LiScCo4Se8 (F-43m)
functional: r²SCAN
remark: without LO-TO splitting
top zone-centre optical mode: 336 cm^-1

SnSi2O6 (C222), on the lattice of GeSi2O6
functional: GGA-PBEsol
electron effective mass m*: 0.63 m_e

Pb$_6$SSe$_3$Te$_2$ (#6), +3% uniaxial deformation along [001], cell otherwise fixed
functional: GGA-PBEsol
remark: doubtful: the gap is so narrow that the bands may be inverted
hole eff. mass (directional harmonic avg.): 0.131 m_e

Bi-2212 (Bi$_2$Sr$_2$CaCu$_2$O$_8$) (#139)
functional: PBE+D3(BJ)
unit-cell parameter a: 3.731 Å
c: 30.95 Å
density: 6.846 g/cm3
mean nearest-neighbour (NN) spacing: 2.158 Å
observed: a = 3.836 Å, density 6.4 g/cm³ (2212)